Calculated properties

Q: What does PBEsol on rescaled r2SCAN geometries give for N trapped at a vacancy of Ti in Ti2AlC [P63/mmc] (remark: not checked against measurements; the lone vacancy reconstructs, with one Al atom moved from its own site to a site of Ti)?
A: The log10 of the vacancies per host atom needed to trap half of the N (100 °C) is -3.1, the log10 of the vacancies per host atom needed to trap half of the N (400 °C) is -2.2 and the log10 of the vacancies per host atom needed to trap half of the N (800 °C) is -1.8.